DFT results

When C3Sn2 [Imma] is calculated with HSE06+D3(BJ) (remark: doubtful: it relaxed to a cell whose proportions differ from the given one's by over 8%), the electronic DOS in a window of about ±0.2 eV centered on the Fermi energy is 0.265 states/eV per atom.
When CoGa5Y [P4/mmm] (+2.25% biaxial strain in the (001) plane, other dimensions held) is calculated with vdW-DF-cx, the electronic DOS in a window of about ±0.2 eV centered on the Fermi energy is 0.301 states/eV per atom.
When F6NbSr [Fm-3m] (-2.4% uniaxial strain along [110]) is calculated with PBEsol, the electronic DOS in a window of about ±0.2 eV centered on the Fermi energy is 1.734 states/eV per atom, the E_strain is 1.137 meV per atom and the uniaxial tensile stress (negative in compression) is -0.491 GPa.
We ran LDA on C4V2WZr [C2/m] and found that its electronic DOS in a window of about ±0.2 eV centered on the Fermi energy is 0.435 states/eV per atom.
When Hf3OPb [Cmcm] (-3% biaxial strain in the (010) plane) is calculated with PBEsol, the electronic DOS in a window of about ±0.2 eV centered on the Fermi energy is 0.501 states/eV per atom and the average in-plane stress (tensile positive) is -2.480 GPa.
When NiPd2Si4 [C2/m] is calculated with HSE06, the electronic DOS in a window of about ±0.2 eV centered on the Fermi energy is 0.264 states/eV per atom.
When Ag2Ni2W [C2/m] (-3% biaxial strain in the (001) plane, other dimensions held) is calculated with r2SCAN, the electronic DOS in a window of about ±0.2 eV centered on the Fermi energy is 0.333 states/eV per atom.
When B2 NiHf [Pm-3m] is calculated with PBEsol, the electronic DOS in a window of about ±0.2 eV centered on the Fermi energy is 0.884 states/eV per atom, the ⟨vF⟩ is 4.917 10⁵ m/s and the energy relative to the P31m phase is 3.220 meV per atom.